CaSr3S4 in P4/mmm (-1.5% biaxial strain in the (100) plane) was studied in r²SCAN, where its E_strain equals 4.269 meV atom⁻¹ and its average in-plane normal stress (+ tensile, − compressive) equals -1.763 GPa.

F₆InMg in Fm3̄m, #225 was studied in r²SCAN, where its heat of formation equals -2.67 eV atom⁻¹.

GaRhV₂ in P4/mmm, #123 was studied in GGA-PBEsol (remark: without LO-TO splitting), where its highest phonon wavenumber at q = 0 (without LO–TO splitting) equals 285 1/cm.

AlInLa₂O₂Sr₄ in I4/mmm, #139 was studied in GGA-PBEsol, where its second-order elastic constant C33 equals 104.5 GPa, its second-order elastic constant C44 equals 40.97 GPa, its Poisson's ratio (Hill) equals 0.219, its longitudinal wave speed c_L in a polycrystal equals 4.447 km s⁻¹, its speed of sound (shear waves, polycrystal) equals 2.668 km s⁻¹ and its Debye temperature from elastic wave velocities equals 296.4 K.

Within r²SCAN, AlCoNiTi in F4̄3m, #216 is found to have a volume per atom of 12.5 A^3/atom.

Within GGA-PBEsol, AlAu₂BaCa in I4̄m2, #119 (in the BaCaMgAu₂ lattice) is found to have a N(E) within ~0.2 eV of E_F of 0.642 states/eV per atom, a direction-averaged Drude plasma frequency of 3.666 eV, a Drude ħω_p (ab-plane component) of 3.852 eV, a Drude plasma frequency for light polarized along c of 3.261 eV, a ρ_0λ averaged over transport directions of 18.81 10⁻¹⁶ Ω m² and an ab-plane ρ × λ of 16.42 10⁻¹⁶ Ω m².

CdSeTe₃Zn₃ in R3m, #160 (P = 4 GPa) was studied in r²SCAN (remark: without LO-TO splitting), where its highest phonon wavenumber at q = 0 (without LO–TO splitting) equals 238 1/cm.

AuGeSr in P6̄m2, #187 was studied in HSE, where its volume per atom equals 24.8 A^3/atom.

LiLaNBr in R3m was studied in GGA-PBEsol, where its heat of formation equals -1.48 eV atom⁻¹.

ε-indium(II) selenide in P6̄m2, #187 (under uniaxial strain of +1% in the [112̄0] direction) was studied in MACE-MPA-0+D3(BJ) (machine-learned potential), where its E_strain equals 0.500 meV atom⁻¹ and its σ (uniaxial, tension positive) equals 0.526 GPa.

Within r²SCAN, ordered Ta₀.₂₅Nb₀.₇₅B in Cm, #8 is found to have a volume per atom of 11.4 A^3/atom.

Hf3ZrSe8 in P-3m1 (at 2 GPa) was studied in PBE0-1/3, where its calculated E_g (direct) equals 2.780 eV.